[r2SCAN] amorphous In-Zn-O with In:Zn = 5:1, Zn atom (with a share of the trapped electrons; neighbours O at 1.94, 1.96 and 2.06 Å; nearest metal In at 2.65 Å; 4.12 Å from the defect) at interstitial H (charge -1; as a hydroxyl; nearest metals In at 2.5 Å, In at 2.6 Å, In at 2.6 Å, In at 2.8 Å and In at 2.9 Å) (remark: a learned potential made the glass; it may ionize in a larger cell; metals trap two of the electrons, and in HSE06 such forms are almost never as stable as charge +1): gain ΔNs in sphere-integrated s-state occupation, referenced to the same atom in the defect-free system = 0.04
[r2SCAN] amorphous multicomponent oxide with In, Ga and Zn cations in a mole ratio of 4:1:1, In atom (with a share of the trapped electrons; neighbours O at 2.11, 2.16, 2.36, 2.38 and 2.50 Å; nearest metal In at 2.90 Å; 2.1 Å from the defect) at an O vacancy (charge 0; the missing O was bonded to 3 In; nearest metals In at 1.7 Å, In at 2.1 Å, In at 2.5 Å, In at 3.1 Å and In at 3.1 Å) (remark: a learned potential made the glass; it may ionize in a larger cell): gain ΔNs in sphere-integrated s-state occupation, referenced to the same atom in the defect-free system = 0.10
[r2SCAN] a-InGaZnO4 (cooling rate 3 K/ps), In atom (with a share of the trapped electrons; neighbours O at 2.24, 2.29 and 2.39 Å; nearest metal Zn at 3.03 Å; 4.14 Å from the defect) at interstitial H (charge -1; as a hydroxyl; nearest metals Ga at 2.4 Å, Ga at 2.4 Å, Zn at 2.6 Å, Ga at 3.2 Å and Ga at 3.3 Å) (remark: a learned potential made the glass; it may ionize in a larger cell; metals trap two of the electrons, and in HSE06 such forms are almost never as stable as charge +1): gain ΔNs in sphere-integrated s-state occupation, referenced to the same atom in the defect-free system = 0.33
[r2SCAN] amorphous In-Ga oxide (In:Ga = 3:1), Ga atom (with a share of the trapped electrons; neighbours O at 1.88, 1.90 and 1.95 Å; nearest metal In at 2.61 Å; 2.33 Å from the defect) at interstitial H (charge -1; as a hydroxyl; nearest metals Ga at 2.3 Å, In at 2.4 Å, Ga at 2.6 Å, In at 2.6 Å and In at 3.4 Å) (remark: a learned potential made the glass; it may ionize in a larger cell; metals trap two of the electrons, and in HSE06 such forms are almost never as stable as charge +1): gain ΔNs in sphere-integrated s-state occupation, referenced to the same atom in the defect-free system = 0.17
[r2SCAN] amorphous multicomponent oxide with In, Ga and Zn cations in a mole ratio of 4:2:3, In atom (with a share of the trapped electrons; neighbours O at 2.12, 2.15 and 2.26 Å; nearest metal Zn at 2.80 Å; 1.91 Å from the defect) at an O vacancy (charge 0; the missing O was bonded to 2 In and 2 Zn; nearest metals Zn at 1.8 Å, In at 1.9 Å, Zn at 2.1 Å, In at 2.4 Å and Ga at 3.4 Å) (remark: a learned potential made the glass): gain ΔNs in sphere-integrated s-state occupation, referenced to the same atom in the defect-free system = 0.11
[r2SCAN] amorphous Ga-Zn-O with Ga:Zn = 2:1, Ga atom (with a share of the trapped electrons; neighbours O at 1.86, 1.87 and 1.92 Å; nearest metal Ga at 2.43 Å; 2.77 Å from the defect) at an O vacancy (charge 0; the missing O was bonded to 3 Ga; nearest metals Ga at 1.4 Å, Ga at 2.2 Å, Ga at 2.8 Å, Zn at 3.3 Å and Ga at 3.3 Å) (remark: a learned potential made the glass): gain ΔNs in sphere-integrated s-state occupation, referenced to the same atom in the defect-free system = 0.10
[r2SCAN] amorphous In-Zn-O with In:Zn = 1:2, Zn atom (with a share of the trapped electrons; neighbours O at 1.94, 1.98 and 2.02 Å; nearest metal Zn at 2.42 Å; 2.9 Å from the defect) at an O vacancy holding one H (charge -1; as H on metal; the missing O was bonded to 3 In and 2 Zn; nearest metals In at 1.8 Å, Zn at 2.1 Å, In at 2.3 Å, In at 2.8 Å and Zn at 2.9 Å) (remark: a learned potential made the glass; it may ionize in a larger cell; metals trap two of the electrons, and in HSE06 such forms are almost never as stable as charge +1): gain ΔNs in sphere-integrated s-state occupation, referenced to the same atom in the defect-free system = 0.10
[r2SCAN] amorphous In-Ga-Zn oxide (In:Ga:Zn = 1:4:1), In atom (with a share of the trapped electrons; neighbours O at 2.07, 2.10, 2.11 and 2.21 Å; nearest metal Ga at 2.61 Å; 4.79 Å from the defect) at interstitial H (charge -1; as a hydroxyl; nearest metals Ga at 2.5 Å, Ga at 2.6 Å, In at 2.8 Å, Ga at 2.8 Å and Ga at 3.6 Å) (remark: a learned potential made the glass; metals trap two of the electrons, and in HSE06 such forms are almost never as stable as charge +1): gain ΔNs in sphere-integrated s-state occupation, referenced to the same atom in the defect-free system = 0.05
[r2SCAN] amorphous multicomponent oxide with In, Ga and Zn cations in a mole ratio of 2:3:1, Ga atom (with a share of the trapped electrons; neighbours O at 1.88, 1.90 and 2.02 Å; nearest metal Ga at 2.44 Å; 1.7 Å from the defect) at an O vacancy (charge 0; the missing O was bonded to 2 Ga and 1 Zn; nearest metals Ga at 1.6 Å, Ga at 1.7 Å, Zn at 2.7 Å, Ga at 3.4 Å and Zn at 3.5 Å) (remark: a learned potential made the glass): gain ΔNs in sphere-integrated s-state occupation, referenced to the same atom in the defect-free system = 0.09
[r2SCAN] amorphous Ga-Zn-O with Ga:Zn = 1:1, Ga atom (with a share of the trapped electrons; neighbours O at 1.89, 1.90 and 1.97 Å; nearest metal Zn at 2.56 Å; 1.52 Å from the defect) at an O vacancy (charge 0; the missing O was bonded to 1 Ga and 2 Zn; nearest metals Ga at 1.5 Å, Zn at 1.8 Å, Zn at 2.1 Å, Ga at 2.8 Å and Ga at 3.3 Å) (remark: a learned potential made the glass): gain ΔNs in sphere-integrated s-state occupation, referenced to the same atom in the defect-free system = 0.09
[r2SCAN] amorphous In-Ga-Zn oxide (In:Ga:Zn = 10:1:1), In atom (with a share of the trapped electrons; neighbours O at 2.08, 2.15, 2.16 and 2.20 Å; nearest metal In at 2.96 Å; 2.75 Å from the defect) at an O vacancy (charge 0; the missing O was bonded to 3 In; nearest metals In at 2.1 Å, In at 2.2 Å, In at 2.8 Å, In at 3.6 Å and In at 3.6 Å) (remark: a learned potential made the glass; it may ionize in a larger cell; includes a lasting rearrangement of the glass): gain ΔNs in sphere-integrated s-state occupation, referenced to the same atom in the defect-free system = 0.07
[r2SCAN] amorphous Ga-Zn-O with Ga:Zn = 1:2, Zn atom (with a share of the trapped electrons; neighbours O at 1.95, 1.97 and 2.07 Å; nearest metal Zn at 2.48 Å; 1.73 Å from the defect) at an O vacancy (charge 0; the missing O was bonded to 4 Zn; nearest metals Zn at 1.4 Å, Zn at 1.4 Å, Zn at 1.7 Å, Zn at 3.1 Å and Zn at 3.4 Å) (remark: a learned potential made the glass): gain ΔNs in sphere-integrated s-state occupation, referenced to the same atom in the defect-free system = 0.06